Computed values

LDA predicts that a neutral Ni vacancy in Ni2B (Fm-3m) (24-atom cell) has an electronic density of states near the Fermi level (within about 0.4 eV) of 0.343 states/eV per atom.
PBEsol predicts that Tl substituting for In in InGa2AlP4 (P3m1) (1 in 4) has a substitution energy of 1.0 eV.
HSE06 predicts that the point defect V_Rb^0 (6-fold site) in Rb4IrO4 (C2/m) (36-site supercell) has a calculated widest band gap in the vicinity of the Fermi level of 1.627 eV, a calculated E_LUMO − E_HOMO of 0.000 eV, a total magnetization of the cell of 11 Bohr magnetons and a max. atomic spin moment m_s of 1.434 Bohr magnetons.
MS1 gives the point defect V_Fe^0 in FeNi2GeO6 (R3) (40-site supercell) an electronic density of states near the Fermi level (within about 0.4 eV) of 0.128 states/eV per atom, a spin polarization P close to the Fermi level of 78.63 %, a total magnetization of the cell of 24 Bohr magnetons and a max. atomic spin moment m_s of 4.100 Bohr magnetons.